Simulation summary

compound; space group; system; functional; lowest optical phonon at the zone centre (negative if imaginary) [cm⁻¹]
ordered Cd₀.₅Zn₀.₅Te; No. 25; +1% biaxial strain in the (001) plane; PET-OMat-S (machine-learned potential); 28.97